Relaxed structures from a DFT study of the reaction Mg-O-H* + LaCp3 → Mg-O-La(C5H5)2* + CpH (next cycle's ligand exchange; following O-H* + MgCp2 → O-Mg(C5H5)* + CpH and then O-Mg(C5H5)* + H2O → O-Mg(OH)* + CpH; the grafted Mg is bonded to two O and one OH of the surface) on α-cristobalite SiO2(101) with 4.9 single silanols per nm²

They can include metastable forms, forms that only their symmetry keeps from distorting, and reference structures, such as a clean host or a free molecule. Many lattices were held, and may come from another functional. Learned potentials proposed many of the starting structures, and made any amorphous part.

A slab (10 C, 25 H, 1 La, 1 Mg, 65 O and 32 Si atoms), relaxed in r2SCAN+rVV10 with the first 40 atoms held:
134
Lattice="12.8567 0 0 -2.0524 12.6918 0 0 0 27.5" pbc="T T F"
H 7.08 2.814 6
H 3.353 5.987 6
H -0.375 9.16 6
H 8.755 12.333 6
H 1.73 0.184 6.474
H 10.859 3.357 6.474
H 7.132 6.53 6.474
H 3.405 9.703 6.474
O 5.86 1.102 7.332
O 2.133 4.275 7.332
O 11.262 7.448 7.332
O 7.535 10.621 7.332
Si 6.589 2.542 7.355
Si 2.862 5.715 7.355
Si -0.866 8.888 7.355
Si 8.264 12.061 7.355
Si 2.254 0.295 7.843
O 9.267 0.518 7.773
Si 11.383 3.467 7.843
O 5.539 3.691 7.773
Si 7.656 6.64 7.843
O 1.812 6.864 7.773
Si 3.929 9.813 7.843
O 10.941 10.037 7.773
O 0 2.816 7.898
O 9.129 5.989 7.898
O 5.402 9.162 7.898
O 1.675 12.335 7.898
Si 5.232 0.017 8.345
O 2.383 1.84 8.29
Si 1.505 3.19 8.345
O 11.512 5.013 8.29
Si 10.634 6.363 8.345
O 7.785 8.186 8.29
Si 6.907 9.536 8.345
O 4.058 11.358 8.29
O 7.806 2.577 8.414
O 4.078 5.75 8.414
O 0.351 8.923 8.414
O 9.481 12.096 8.414
Si 9.106 1.723 8.848
Si 10.78 11.241 8.838
O 10.409 2.675 8.866
Si 5.376 4.893 8.851
O 6.681 5.847 8.864
Si 1.65 8.066 8.861
O 2.957 9.016 8.862
O -0.775 12.195 8.866
O 5.332 0.638 9.824
O 10.636 6.986 9.836
O 6.882 10.16 9.847
O 1.548 3.76 9.858
O 5.159 4.318 10.338
O 10.535 10.658 10.315
O 8.921 1.154 10.353
O 1.45 7.507 10.361
O 1.739 11.642 11.132
Si 4.522 0.381 11.187
O 9.204 5.283 11.245
O -0.004 2.186 11.312
Si 0.91 3.537 11.323
Si 9.994 6.698 11.284
O 5.485 8.439 11.258
Si 6.259 9.854 11.304
O 3.555 1.632 11.439
O -0.038 4.808 11.625
O 8.941 7.867 11.67
O 5.221 11.034 11.745
Si 11.088 10.832 11.821
Si 9.392 1.342 11.888
Si 5.637 4.464 11.875
Si 1.929 7.739 11.898
O 7.121 3.839 12.045
O -0.314 10.184 11.966
O 3.387 7.069 12.109
O 10.841 0.684 12.15
O -1.665 12.395 12.24
O 9.504 2.887 12.337
O 5.768 6.023 12.309
O 2.067 9.296 12.278
O 5.648 0.386 12.406
Si 12.398 1.063 12.381
Si 8.645 4.257 12.373
O 11.156 6.701 12.404
Si 4.93 7.405 12.391
O 7.428 9.854 12.422
Si 1.194 10.674 12.363
O 2.017 3.423 12.495
Si 4.978 12.272 12.735
O 8.297 0.562 12.802
Si 3.388 2.574 12.779
O 4.608 3.662 12.81
Si -0.335 5.909 12.773
Si 8.79 9.046 12.768
O 10.035 10.059 12.768
O 0.882 6.964 12.86
O 1.305 11.448 13.728
O -0.129 1.571 13.908
O 8.864 4.891 13.857
O 5.12 8.094 13.857
H 8.576 5.796 14.026
O 3.396 1.637 14.057
H -0.237 2.506 14.133
O -0.539 5.117 14.18
O 8.638 8.356 14.24
H 5.974 7.979 14.287
O 4.516 11.848 14.267
Mg 4.585 0.047 14.421
H 11.468 5.231 14.617
H -1.048 9.986 14.592
H 4.826 11.047 14.7
H 9.595 11.54 14.803
H 9.136 8.786 14.95
H 1.494 3.954 15.35
C -1.382 10.521 15.47
C 10.317 11.334 15.584
La 1.716 0.516 15.718
C 1.51 3.309 16.219
O 1.973 12.642 16.247
H 12.198 2.886 16.575
H 3.676 3.15 16.671
C -0.708 10.552 16.709
C 0.378 2.745 16.859
C 2.655 2.901 16.928
H 0.221 10.045 16.934
C 10.282 11.86 16.893
H 4.394 0.361 17.029
H 9.521 12.518 17.292
C -1.444 11.375 17.588
C 0.83 1.995 17.965
C 2.239 2.083 18.003
H -1.19 11.589 18.618
H 0.208 1.453 18.663
H 2.878 1.624 18.747

A slab (10 C, 25 H, 1 La, 1 Mg, 65 O and 32 Si atoms), relaxed in r2SCAN+rVV10 with the first 40 atoms held:
134
Lattice="12.8567 0 0 -2.0524 12.6918 0 0 0 27.5" pbc="T T F"
H 7.08 2.814 6
H 3.353 5.987 6
H -0.375 9.16 6
H 8.755 12.333 6
H 1.73 0.184 6.474
H 10.859 3.357 6.474
H 7.132 6.53 6.474
H 3.405 9.703 6.474
O 5.86 1.102 7.332
O 2.133 4.275 7.332
O 11.262 7.448 7.332
O 7.535 10.621 7.332
Si 6.589 2.542 7.355
Si 2.862 5.715 7.355
Si -0.866 8.888 7.355
Si 8.264 12.061 7.355
Si 2.254 0.295 7.843
O 9.267 0.518 7.773
Si 11.383 3.467 7.843
O 5.539 3.691 7.773
Si 7.656 6.64 7.843
O 1.812 6.864 7.773
Si 3.929 9.813 7.843
O 10.941 10.037 7.773
O 0 2.816 7.898
O 9.129 5.989 7.898
O 5.402 9.162 7.898
O 1.675 12.335 7.898
Si 5.232 0.017 8.345
O 2.383 1.84 8.29
Si 1.505 3.19 8.345
O 11.512 5.013 8.29
Si 10.634 6.363 8.345
O 7.785 8.186 8.29
Si 6.907 9.536 8.345
O 4.058 11.358 8.29
O 7.806 2.577 8.414
O 4.078 5.75 8.414
O 0.351 8.923 8.414
O 9.481 12.096 8.414
Si 9.105 1.722 8.848
Si 5.374 4.892 8.849
Si 10.78 11.241 8.84
O 10.409 2.674 8.865
O 6.681 5.845 8.865
Si 1.651 8.066 8.858
O 2.957 9.017 8.862
O -0.775 12.195 8.865
O 5.343 0.639 9.822
O 10.646 6.971 9.845
O 6.882 10.163 9.846
O 1.546 3.771 9.854
O 8.914 1.149 10.35
O 5.135 4.31 10.328
O 10.539 10.665 10.322
O 1.458 7.503 10.357
O 1.747 11.641 11.124
Si 4.533 0.378 11.183
O 0.013 2.17 11.286
Si 0.911 3.531 11.316
O 9.22 5.278 11.276
Si 10.023 6.683 11.304
O 5.515 8.427 11.263
Si 6.276 9.85 11.309
O 3.561 1.627 11.429
O -0.059 4.783 11.637
O 8.981 7.863 11.691
Si 11.102 10.834 11.826
O 5.227 11.016 11.764
Si 9.391 1.335 11.883
Si 5.646 4.443 11.855
Si 1.956 7.743 11.885
O 7.124 3.799 11.974
O -0.299 10.184 11.96
O 10.846 0.676 12.123
O 3.41 7.067 12.096
O 9.499 2.875 12.342
O 5.786 6 12.289
O 2.09 9.299 12.264
O -1.653 12.396 12.252
O 5.654 0.379 12.405
Si 12.398 1.061 12.362
Si 8.627 4.241 12.377
O 11.186 6.671 12.425
Si 4.958 7.385 12.385
O 7.457 9.857 12.413
Si 1.209 10.671 12.355
O 2.028 3.425 12.48
Si 4.982 12.264 12.741
O 8.307 0.544 12.802
Si 3.396 2.571 12.764
O 4.621 3.65 12.806
Si -0.292 5.898 12.785
Si 8.813 9.047 12.779
O 10.059 10.061 12.784
O 0.91 6.973 12.856
O 1.322 11.435 13.725
O -0.145 1.602 13.882
O 8.724 4.847 13.873
O 5.149 8.055 13.858
O 3.389 1.634 14.043
H 8.717 5.797 14.027
H -0.318 2.53 14.098
O -0.442 5.093 14.189
H 5.995 7.912 14.295
O 8.645 8.371 14.254
O 4.513 11.856 14.277
Mg 4.578 0.043 14.431
H -1.042 10.078 14.672
H 4.858 11.084 14.734
H 9.59 11.621 14.782
H -0.01 5.416 14.985
H 9.137 8.799 14.968
H 1.799 4.007 15.179
C -1.4 10.636 15.526
C 10.295 11.447 15.586
La 1.694 0.621 15.701
C 1.661 3.444 16.095
O 3.989 0.003 16.252
H 12.293 3.212 16.255
C 0.428 3 16.638
H 3.754 3.125 16.759
C -0.758 10.708 16.781
C 2.695 2.976 16.927
C 10.226 12.016 16.875
H 0.167 10.213 17.045
H 4.385 0.341 17.055
H 9.453 12.684 17.232
C -1.517 11.558 17.614
C 0.709 2.263 17.807
C 2.11 2.237 17.981
H -0.02 1.803 18.459
H -1.288 11.809 18.643
H 2.638 1.756 18.795

A slab (10 C, 25 H, 1 La, 1 Mg, 65 O and 32 Si atoms), relaxed in r2SCAN+rVV10 with the first 40 atoms held:
134
Lattice="12.8567 0 0 -2.0524 12.6918 0 0 0 27.5" pbc="T T F"
H 7.08 2.814 6
H 3.353 5.987 6
H -0.375 9.16 6
H 8.755 12.333 6
H 1.73 0.184 6.474
H 10.859 3.357 6.474
H 7.132 6.53 6.474
H 3.405 9.703 6.474
O 5.86 1.102 7.332
O 2.133 4.275 7.332
O 11.262 7.448 7.332
O 7.535 10.621 7.332
Si 6.589 2.542 7.355
Si 2.862 5.715 7.355
Si -0.866 8.888 7.355
Si 8.264 12.061 7.355
Si 2.254 0.295 7.843
O 9.267 0.518 7.773
Si 11.383 3.467 7.843
O 5.539 3.691 7.773
Si 7.656 6.64 7.843
O 1.812 6.864 7.773
Si 3.929 9.813 7.843
O 10.941 10.037 7.773
O 0 2.816 7.898
O 9.129 5.989 7.898
O 5.402 9.162 7.898
O 1.675 12.335 7.898
Si 5.232 0.017 8.345
O 2.383 1.84 8.29
Si 1.505 3.19 8.345
O 11.512 5.013 8.29
Si 10.634 6.363 8.345
O 7.785 8.186 8.29
Si 6.907 9.536 8.345
O 4.058 11.358 8.29
O 7.806 2.577 8.414
O 4.078 5.75 8.414
O 0.351 8.923 8.414
O 9.481 12.096 8.414
Si 9.105 1.721 8.845
Si 5.376 4.891 8.85
Si 10.78 11.242 8.838
O 10.408 2.674 8.865
O 6.68 5.847 8.864
Si 1.651 8.066 8.859
O 2.957 9.018 8.862
O -0.775 12.196 8.865
O 5.343 0.641 9.821
O 10.627 6.979 9.844
O 6.878 10.169 9.842
O 1.544 3.778 9.852
O 8.912 1.126 10.336
O 5.161 4.296 10.328
O 10.544 10.662 10.318
O 1.461 7.507 10.362
O 1.746 11.655 11.132
Si 4.533 0.392 11.184
O -0.004 2.19 11.279
Si 0.903 3.543 11.313
O 9.202 5.295 11.274
Si 9.994 6.707 11.306
O 5.498 8.457 11.274
Si 6.272 9.873 11.309
O 3.564 1.645 11.421
O -0.056 4.8 11.641
O 8.978 7.898 11.711
Si -1.75 10.846 11.82
O 5.229 11.05 11.754
Si 9.4 1.334 11.861
Si 5.647 4.455 11.863
Si 1.956 7.753 11.891
O 7.12 3.807 12.036
O -0.297 10.191 11.963
O 10.849 0.665 12.113
O 3.408 7.079 12.114
O -1.634 12.415 12.223
Si 12.399 1.065 12.345
O 9.531 2.886 12.265
O 5.782 6.017 12.261
O 2.089 9.309 12.267
O 5.652 0.399 12.408
Si 8.637 4.239 12.371
O 11.164 6.673 12.422
Si 4.96 7.399 12.39
O 7.453 9.891 12.409
Si 1.209 10.682 12.361
O 2.016 3.428 12.48
Si 4.986 12.291 12.738
O 8.309 0.577 12.801
Si 3.391 2.585 12.758
O 4.605 3.674 12.806
Si -0.306 5.921 12.78
Si 8.808 9.087 12.799
O 10.057 10.1 12.785
O 0.903 6.984 12.859
O 1.322 11.444 13.732
O -0.149 1.599 13.87
O 8.689 4.853 13.866
O 5.171 8.047 13.869
O 3.388 1.644 14.035
H -0.332 2.523 14.091
O -0.529 5.152 14.2
H 9.504 5.246 14.192
H 6.011 7.864 14.305
O 8.642 8.477 14.294
O 4.52 11.881 14.274
Mg 4.581 0.056 14.428
H -1.041 10.101 14.702
H 4.893 11.128 14.743
H 9.599 11.653 14.775
H 0.04 5.346 14.953
H 9.152 8.924 14.983
H 1.764 4.017 15.107
C -1.403 10.669 15.548
C 10.296 11.487 15.587
La 1.7 0.649 15.695
C 1.64 3.48 16.041
H 12.276 3.214 16.236
O 3.99 0.035 16.251
C 0.42 3.029 16.61
H 3.746 3.207 16.682
C -0.772 10.753 16.808
C 2.693 3.045 16.868
C 10.219 12.073 16.869
H 4.39 0.362 17.056
H 0.148 10.257 17.087
H 11.498 0.057 17.21
C -1.534 11.618 17.623
C 0.729 2.319 17.788
C 2.133 2.319 17.942
H 0.016 1.859 18.458
H -1.314 11.88 18.651
H 2.678 1.861 18.758

A slab (10 C, 25 H, 1 La, 1 Mg, 65 O and 32 Si atoms), relaxed in r2SCAN+rVV10 with the first 40 atoms held:
134
Lattice="12.8567 0 0 -2.0524 12.6918 0 0 0 27.5" pbc="T T F"
H 7.08 2.814 6
H 3.353 5.987 6
H -0.375 9.16 6
H 8.755 12.333 6
H 1.73 0.184 6.474
H 10.859 3.357 6.474
H 7.132 6.53 6.474
H 3.405 9.703 6.474
O 5.86 1.102 7.332
O 2.133 4.275 7.332
O 11.262 7.448 7.332
O 7.535 10.621 7.332
Si 6.589 2.542 7.355
Si 2.862 5.715 7.355
Si -0.866 8.888 7.355
Si 8.264 12.061 7.355
Si 2.254 0.294 7.843
O 9.266 0.518 7.774
Si 11.383 3.467 7.843
O 5.539 3.691 7.774
Si 7.656 6.64 7.843
O 1.812 6.864 7.774
Si 3.929 9.813 7.843
O 10.942 10.037 7.774
O 0 2.816 7.898
O 9.129 5.989 7.898
O 5.402 9.162 7.898
O 1.675 12.335 7.898
Si 5.232 0.017 8.345
O 2.383 1.84 8.29
Si 1.505 3.19 8.345
O 11.512 5.013 8.29
Si 10.634 6.363 8.345
O 7.785 8.186 8.29
Si 6.907 9.536 8.345
O 4.058 11.358 8.29
O 7.806 2.577 8.414
O 4.078 5.75 8.414
O 0.351 8.923 8.414
O 9.48 12.096 8.414
Si 5.38 4.898 8.837
Si 9.104 1.72 8.85
O 10.408 2.672 8.868
O 6.682 5.851 8.867
Si 1.651 8.066 8.854
O 2.956 9.02 8.864
Si 10.776 11.235 8.856
O -0.776 12.191 8.865
O 5.315 0.635 9.835
O 10.66 6.991 9.829
O 6.904 10.204 9.82
O 1.524 3.759 9.869
O 8.88 1.153 10.348
O 5.177 4.311 10.321
O 1.475 7.467 10.342
O 10.536 10.654 10.341
O 1.693 11.668 11.147
Si 4.526 0.377 11.21
O 5.479 8.519 11.223
O -0.005 2.143 11.288
Si 0.857 3.517 11.325
O 9.211 5.324 11.255
Si 10.011 6.737 11.279
Si 6.262 9.931 11.268
O 3.58 1.642 11.51
O 8.983 7.937 11.615
O -0.094 4.776 11.671
O 5.218 11.113 11.666
Si 5.654 4.544 11.841
Si 9.351 1.355 11.883
Si 1.953 7.729 11.871
Si 11.06 10.837 11.868
O -0.334 10.199 12.019
O 10.786 0.673 12.124
O 7.107 3.879 12.089
O 3.423 7.097 12.128
O 5.816 6.105 12.221
O 2.069 9.292 12.203
O 9.48 2.91 12.296
O -1.715 12.404 12.254
Si 12.333 1.069 12.395
Si 8.648 4.295 12.366
O 11.171 6.727 12.399
Si 4.966 7.475 12.359
O 7.43 9.945 12.381
Si 1.191 10.657 12.365
O 5.618 0.373 12.458
O 1.975 3.406 12.507
Si 8.746 9.071 12.748
O 8.239 0.624 12.822
Si 3.405 2.672 12.759
O 4.559 3.826 12.78
Si -0.327 5.931 12.792
O 0.919 6.95 12.838
O 10.021 10.053 12.84
Si 4.971 12.268 12.756
O 8.871 5.04 13.8
O 5.208 8.136 13.833
O 1.405 11.352 13.754
O 12.431 1.699 13.887
H 6.133 8.167 14.125
O 3.535 1.894 14.154
H 0.424 2.054 14.171
O 8.357 8.359 14.164
O 4.619 11.688 14.25
O -0.471 5.302 14.278
Mg 4.436 0.096 14.414
H 8.787 7.517 14.357
H 4.671 10.733 14.382
H 11.558 4.85 14.474
H 7.056 2.908 14.588
H 8.354 4.7 14.551
H 5.902 5.362 14.723
C 6.817 3.462 15.491
C 6.185 4.735 15.561
H 1.026 4.185 15.806
O 4.828 0.622 16.226
La 4.189 2.895 16.304
H 1.013 1.598 16.595
C 1.53 3.769 16.672
H 5.436 0.127 16.776
C 6.995 2.996 16.814
C 5.972 5.039 16.922
H 7.454 2.057 17.093
C 1.522 2.417 17.088
H 5.519 5.945 17.302
C 2.293 4.507 17.607
H 2.475 5.574 17.574
C 6.466 3.962 17.694
C 2.28 2.319 18.277
C 2.757 3.612 18.598
H 2.451 1.415 18.849
H 6.465 3.906 18.775
H 3.354 3.875 19.463

A slab (10 C, 25 H, 1 La, 1 Mg, 65 O and 32 Si atoms), relaxed in r2SCAN+rVV10 with the first 40 atoms held:
134
Lattice="12.8567 0 0 -2.0524 12.6918 0 0 0 27.5" pbc="T T F"
H 7.08 2.814 6
H 3.353 5.987 6
H -0.375 9.16 6
H 8.755 12.333 6
H 1.73 0.184 6.474
H 10.859 3.357 6.474
H 7.132 6.53 6.474
H 3.405 9.703 6.474
O 5.86 1.102 7.332
O 2.133 4.275 7.332
O 11.262 7.448 7.332
O 7.535 10.621 7.332
Si 6.589 2.542 7.355
Si 2.862 5.715 7.355
Si -0.866 8.888 7.355
Si 8.264 12.061 7.355
Si 2.254 0.295 7.843
O 9.267 0.518 7.773
Si 11.383 3.467 7.843
O 5.539 3.691 7.773
Si 7.656 6.64 7.843
O 1.812 6.864 7.773
Si 3.929 9.813 7.843
O 10.941 10.037 7.773
O 0 2.816 7.898
O 9.129 5.989 7.898
O 5.402 9.162 7.898
O 1.675 12.335 7.898
Si 5.232 0.017 8.345
O 2.383 1.84 8.29
Si 1.505 3.19 8.345
O 11.512 5.013 8.29
Si 10.634 6.363 8.345
O 7.785 8.186 8.29
Si 6.907 9.536 8.345
O 4.058 11.358 8.29
O 7.806 2.577 8.414
O 4.078 5.75 8.414
O 0.351 8.923 8.414
O 9.481 12.096 8.414
Si 9.103 1.721 8.843
Si 5.382 4.898 8.845
O 10.409 2.671 8.868
O 6.683 5.853 8.864
Si 1.649 8.064 8.859
O 2.955 9.017 8.865
Si 10.779 11.238 8.86
O -0.774 12.193 8.865
O 5.299 0.626 9.839
O 10.658 6.992 9.83
O 6.894 10.186 9.827
O 1.543 3.775 9.853
O 8.859 1.144 10.332
O 5.209 4.325 10.339
O 1.443 7.479 10.35
O 10.56 10.691 10.364
Si 4.513 0.367 11.215
O 0.017 2.122 11.23
O 9.193 5.314 11.228
O 5.45 8.492 11.221
O 1.71 11.639 11.183
Si 0.867 3.506 11.294
Si 9.989 6.728 11.268
Si 6.236 9.903 11.268
O 3.543 1.615 11.507
O -0.13 4.737 11.615
O 8.968 7.93 11.61
O 5.196 11.095 11.656
Si 9.35 1.345 11.857
Si 5.653 4.537 11.878
Si 1.905 7.702 11.893
Si 11.05 10.85 11.906
O 10.798 0.674 12.061
O 3.379 7.074 12.123
O -0.342 10.233 12.101
O 7.122 3.92 12.157
O 9.497 2.899 12.262
O 5.765 6.097 12.287
O 2.016 9.255 12.273
O 5.63 0.392 12.447
Si 12.332 1.089 12.359
Si 8.674 4.287 12.376
O 11.143 6.71 12.401
Si 4.915 7.47 12.376
O 7.404 9.924 12.384
Si 1.199 10.659 12.426
O -1.731 12.411 12.351
O 1.982 3.447 12.472
Si 4.975 12.261 12.737
O 8.26 0.596 12.804
Si 3.376 2.654 12.759
O 4.58 3.745 12.773
Si -0.377 5.863 12.754
O 0.872 6.882 12.84
Si 8.724 9.057 12.751
O 9.991 10.053 12.843
O 12.462 1.864 13.792
O 8.915 4.968 13.839
O 5.117 8.201 13.82
O 1.465 11.376 13.797
O 3.409 1.825 14.128
H -0.412 4.194 14.228
H 9.83 4.946 14.158
O -0.7 5.115 14.171
H 6.009 8.159 14.191
O 8.359 8.336 14.166
O 4.611 11.688 14.233
H 8.714 7.451 14.312
H 4.608 10.728 14.348
Mg 4.554 0.138 14.38
H 2.961 5.258 14.447
H 0.132 1.438 14.478
H 5.472 4.753 15.272
H 0.912 -0.001 15.55
C 3.277 5.101 15.472
C 4.601 4.853 15.907
O 4.977 0.824 16.139
H -0.233 2.344 16.399
C 1.108 0.544 16.469
La 3.246 2.441 16.454
C 2.445 5.16 16.613
H 1.38 5.357 16.608
H 5.587 0.361 16.717
C 0.525 1.762 16.909
C 4.584 4.757 17.317
H 0.535 11.886 17.427
C 1.994 0.097 17.47
C 3.25 4.944 17.754
H 5.445 4.591 17.953
C 1.051 2.056 18.187
C 1.961 1.032 18.531
H 0.79 2.912 18.795
H 2.911 4.948 18.782
H 2.517 0.96 19.458
